## WPd2 (space group I4/mmm, #139)
PET-OMAD-S (machine-learned potential) results
remark: doubtful: the cell is unstable against strain in DFT
C11: 191.9 GPa
C12: 346.0 GPa
C13: 191.8 GPa
C33: 420.4 GPa
C44: 127.0 GPa

## BaCuSn (space group P4/nmm, #129)
PET-OMat-S (machine-learned potential) results
C11: 71.36 GPa
C12: 14.48 GPa
C13: 18.48 GPa
C33: 41.42 GPa
C44: -2.82 GPa

## ZnLaRu2Ge2 (space group P4mm, #99)
PET-OMat-S (machine-learned potential) results
C11: 178.8 GPa
C12: 67.86 GPa
C13: 51.39 GPa
C33: 115.6 GPa
C44: -0.72 GPa

## ZrPdNiSn (space group F-43m, #216)
SevenNet-0 (machine-learned potential) results
C11: 127.1 GPa
C12: 143.3 GPa
C44: 16.49 GPa

## V4CoZn (space group P4/mmm, #123)
PET-OMat-S (machine-learned potential) results
remark: doubtful: the cell is unstable against strain in DFT
C11: 244.2 GPa
C12: 99.78 GPa
C13: 137.0 GPa
C33: 236.4 GPa
C44: 58.62 GPa

## La2Y2Pt2O (space group I4/mmm)
SevenNet-l3i5 (machine-learned potential) results
C11: 99.25 GPa
C12: 69.60 GPa
C13: 66.86 GPa
C33: 117.5 GPa
C44: -67.26 GPa

## Au2Cu2SnSb (space group R3m, #160)
PET-OMAD-S (machine-learned potential) results
C11: 93.19 GPa
C12: 87.08 GPa
C13: 89.07 GPa
C33: 151.7 GPa
C44: 18.44 GPa

## CaRhNiSn2 (space group I-4m2, #119)
SevenNet-l3i5 (machine-learned potential) results
C11: 83.76 GPa
C12: 61.95 GPa
C13: 80.87 GPa
C33: 123.6 GPa
C44: -22.91 GPa

## Ti2GeO (space group R-3m)
HSE06 results
remark: doubtful: the cell is unstable against strain in DFT
C11: 235.9 GPa
C12: 153.5 GPa
C13: 117.5 GPa
C33: 333.9 GPa
C44: -106.4 GPa

## Pd2AuCu3 (space group P4/mmm)
MACE-MPA-0 (machine-learned potential) results
C11: 139.7 GPa
C12: 148.4 GPa
C13: 135.1 GPa
C33: 172.8 GPa
C44: 83.16 GPa

## ZrPdAg (space group P4/nmm, #129)
EAM (force field) results
C11: 111.8 GPa
C12: 116.4 GPa
C13: 109.1 GPa
C33: 130.1 GPa
C44: 55.26 GPa

## Pt5SiAs (space group P4/mmm, #123)
r2SCAN results
remark: doubtful: the cell is unstable against strain in DFT
C11: 194.1 GPa
C12: 279.4 GPa
C13: 177.2 GPa
C33: 261.4 GPa
C44: 13.43 GPa

## Ga5AlN4As2 (space group P3m1)
MACE-MPA-0 (machine-learned potential) results
C11: 80.69 GPa
C12: 50.39 GPa
C13: 31.68 GPa
C33: 84.32 GPa
C44: -35.24 GPa

## NaScCdCl6 (space group P3, #143)
PBEsol results
remark: doubtful: the cell is unstable against strain in DFT
C11: 19.85 GPa
C12: 35.23 GPa
C13: 27.41 GPa
C33: 89.23 GPa
C44: 16.14 GPa

## Zr2Ag3 (space group P4/nmm)
MACE-MPA-0 (machine-learned potential) results
C11: 96.04 GPa
C12: 110.8 GPa
C13: 102.9 GPa
C33: 128.4 GPa
C44: 56.70 GPa

## Ra2LaBiO6 (space group R-3, #148)
PBEsol results
remark: doubtful: the cell is unstable against strain in DFT
C11: 118.7 GPa
C12: 151.8 GPa
C13: 81.01 GPa
C33: 161.3 GPa
C44: 0.26 GPa